When electrons in Ba2Cu2O5 [Pna21] is calculated with HSE06 + SOC (remark: The electrons are so heavy that they may hop rather than move in bands, which the calculation assumes), the (S²σ/τ)_max at room temperature is 8.4 ×10¹⁰ W/(m K² s), the (S²σ/τ)_max at T = 600 K is 12 ×10¹⁰ W/(m K² s) and the (S²σ/τ)_max at T = 900 K is 15 ×10¹⁰ W/(m K² s).

When conduction-band electrons in Cu2 S3 Se1 Si1 Zn1 [#8] is calculated with HSE06 + SOC, the S (900 K, doping 1e+18 cm⁻³) is -473 uV/K, the S (900 K, doping 1e+19 cm⁻³) is -283 uV/K and the S (900 K, doping 1e+20 cm⁻³) is -152 uV/K.